{"formula": "reduced-density amorphous InGaZnO₄ (ρ = 5.24 g cm⁻³)", "case": "In atom (bonded to 6 O at 2.08 to 2.26 Å), pristine, quenched model 6", "xc": "r²SCAN", "remark": "such values missed their lab check, which had only other elements; a learned potential made the glass", "nuclear quadrupole interaction constant C_Q(¹¹⁵In) [MHz]": -206, "asymmetry parameter of the nuclear quadrupole interaction": 0.47}